First-principles data

polar Pca2₁ orthorhombic HfO2, (111) film, biaxial strain ε = -3%, uniform switching, tetragonal pathway by HSE06 on r²SCAN+rVV10 geometries (remark: the tetragonal structure is distorted) => calculated VBM–CBM gap (at the transition state) 6.37 eV
bulk wurtzite ZnO, stress-free by HSE06 on r²SCAN+rVV10 geometries (remark: not checked against measurements) => calculated VBM–CBM gap 2.55 eV
wurtzite AlN with Zn on 8.33% of the cation sites and Si on 8.33% of the cation sites, (0001) film at +1% biaxial strain, one quasi-random Al40Zn4Si4N48 cell by HSE06 on r²SCAN+rVV10 geometries (remark: this method missed its lab check) => calculated VBM–CBM gap (counting any defect levels) 4.54 eV
ZrO2 in the antipolar orthorhombic Pbca structure with a non-compensated O vacancy content of 4.69% (per O site), Zr32O61 cell at its equilibrium lattice parameters by r²SCAN+rVV10 (remark: not checked against measurements) => calculated VBM–CBM gap (counting any defect levels) 1.30 eV